N interstitial near the SiO$_2$/Si$_3$N$_4$ interface (1.1 Å past interface 2 into the amorphous SiO$_2$, for q = +1 bound to 1 N + 1 Si, for q = -3 bound to 3 Si) was studied in DFT-r2SCAN (remark: one site in one model; includes a wider rearrangement of the stack; the defect moves or rebonds away from this site; not converged with the cell's size; an unsure charge correction; the same calculation in HSE06 missed its lab check), where its transition level above valence band of amorphous Si3N4 (-1/-3) equals 2.05 eV.